r2SCAN gives Y3Te2 in Pnma a volume of 28.7 A^3/atom.
r²SCAN+rVV10 predicts that InAlN2 in Pmc21 has an E_form of -0.88 eV per atom.